Calculated properties

- β-carborundum, hydrogen–vacancy complex (H_i–Va_Si), 3C polytype, charge -1, spin 1, about C3v symmetry, nucleus: Si with 4 C at 1.88 to 1.89 Å, 4.65 Å from the atom with the most spin, mean of 6 alike: PBEsol on HSE06 geometries N↑ − N↓ in the atom's Voronoi cell 0.005 electrons
- HfO2 (Pca21), Si on Hf's site, charge +1, spin 1/2, about C1 symmetry, nucleus: Hf with 7 O at 2.01 to 2.48 Å, 2.48 Å from the atom with the most spin: PBEsol on HSE06 geometries (remark: the electron may be partly the host's own) N↑ − N↓ in the atom's Voronoi cell -0.003 electrons
- diamond cubic Si (Fd-3m), interstitial B, charge 0, spin 1/2, about Cs symmetry, nucleus: Si with 4 Si at 2.32 to 2.35 Å, 6.67 Å from the atom with the most spin: PBEsol on HSE06 geometries (remark: this charge is never the stable one) N↑ − N↓ in the atom's Voronoi cell 0.018 electrons
- alpha-quartz SiO2 (P3221), Al on Si's site, charge 0, spin 1/2, about C1 symmetry, nucleus: Si with 4 O at 1.59 to 1.67 Å, 1.67 Å from the atom with the most spin: r2SCAN on HSE06 geometries (remark: HSE06, which gave the structure, may spread the hole too far) N↑ − N↓ in the atom's Voronoi cell -0.010 electrons
- beta-Si3N4 (P63/m), Al on Si's site next to C on Si's site, charge 0, spin 1/2, about C1 symmetry, nucleus: Si with 4 N at 1.71 to 1.75 Å, 3.32 Å from the atom with the most spin: PBEsol on HSE06 geometries N↑ − N↓ in the atom's Voronoi cell 0.004 electrons
- A-type lanthanum sesquioxide, vacant oxygen site, charge -2, spin 1, on the O site with 4 La at a mean 2.39 Å, about C3v symmetry, nucleus: La with 7 O at 2.37 to 2.77 Å, 6.02 Å from the atom with the most spin: PBEsol on HSE06 geometries N↑ − N↓ in the atom's Voronoi cell -0.076 electrons
- rutile SnO2 (P42/mnm), F on O's site next to a vacancy of Sn, charge -2, spin 1/2, about C1 symmetry, nucleus: Sn with 6 O at 1.97 to 2.10 Å, 5.05 Å from the atom with the most spin: DD-PBE0 on HSE06 geometries N↑ − N↓ in the atom's Voronoi cell 0.000 electrons
- HfZrO4 (hafnium zirconate) (Pc, no. 7), vacancy–vacancy complex (Va_O–Va_O), polar orthorhombic phase, Hf and Zr in alternate (001) planes, charge -1, spin 1/2, on the O site with 2 Hf and 2 Zr at a mean 2.19 Å and the O site with 2 Hf and 2 Zr at a mean 2.19 Å, about C1 symmetry, nucleus: Hf with 7 O at 2.04 to 2.26 Å, 3.5 Å from the atom with the most spin: HSE06 hybrid DFT (remark: this charge is never the stable one) N↑ − N↓ in the atom's Voronoi cell 0.010 electrons, d-orbital spin population in the atom's PAW sphere 0.009 electrons
- zircon-type hafnium(IV) silicate, vacant hafnium site, charge -3, spin 1/2, about Cs symmetry, nucleus: Hf with 8 O at 2.08 to 2.30 Å, 4.23 Å from the atom with the most spin: PBEsol on HSE06 geometries (remark: this charge is never the stable one) N↑ − N↓ in the atom's Voronoi cell 0.000 electrons
- zinc blende SiGe, hydrogen–boron complex (H_i–B_Ge), an ordered alloy, charge -1, spin 1/2, about C3v symmetry, nucleus: Si with 4 Ge at 2.40 to 2.41 Å, 6.79 Å from the atom with the most spin, mean of 3 alike: DD-PBE0 on HSE06 geometries (remark: this charge is never the stable one; probably depends on the cell's size) N↑ − N↓ in the atom's Voronoi cell 0.002 electrons
- rutile titanium(IV) oxide, aluminum-for-titanium substitution, charge 0, spin 1/2, about C1 symmetry, nucleus: O with 3 Ti at 1.90 to 2.02 Å, 2.77 Å from the atom with the most spin, mean of 2 alike: r2SCAN on HSE06 geometries N↑ − N↓ in the atom's Voronoi cell 0.029 electrons